HSE06+D3(BJ) predicts that neutral sulfur on the selenium site (S_Se) (site 2 of 3) in ordered GaSe0.75S0.25 (P3m1) (under +2% of biaxial strain in the (0001) plane, 32-atom cell) (remark: doubtful) has a calculated largest gap near E_F of 1.327 eV.
WC predicts that a neutral boron vacancy (V_B) (site 2 of 2) in AlB5N6 (P31m) (36-atom cell) has a calculated largest gap near E_F of 4.017 eV and a calculated E_gap (HOMO-LUMO) of 0.285 eV.
HSE06 predicts that iron pyrite (FeS2) has a calculated largest gap near E_F of 1.849 eV and a calculated E_gap (HOMO-LUMO) of 1.849 eV.
r2SCAN+D3(BJ) gives a vanadium dopant on a silicon site (site 2 of 2) in HfZrSi2O8 (Cm) (12.5% V) a calculated largest gap near E_F of 1.483 eV and a calculated E_gap (HOMO-LUMO) of 1.238 eV.
HSE06 predicts that ordered Cs0.5K0.5H (R-3m) has a calculated largest gap near E_F of 3.479 eV and a calculated E_gap (HOMO-LUMO) of 3.479 eV.
PBEsol predicts that a cadmium dopant on a gallium site (Cd_Ga) in Ag2GaAlS4 (I-4) (1 in 5) has a calculated largest gap near E_F of 1.345 eV and a calculated E_gap (HOMO-LUMO) of 0.000 eV.
PBE gives neutral interstitial hydrogen (H_i) in CdInGaSe4 (I-4) (35-atom cell) a calculated largest gap near E_F of 1.029 eV and a calculated E_gap (HOMO-LUMO) of 0.000 eV.
HSE06@PBE predicts that a tellurium dopant on a chlorine site (Te_Cl) (site 2 of 2) in CsRbO6Cl2 (R3m) (1 in 6) has a calculated largest gap near E_F of 4.314 eV, a calculated E_gap (HOMO-LUMO) of 1.730 eV, a net magnetic moment of the simulation cell (spin only) of 1 μB and a max. atomic spin moment m_s of 0.145 μB.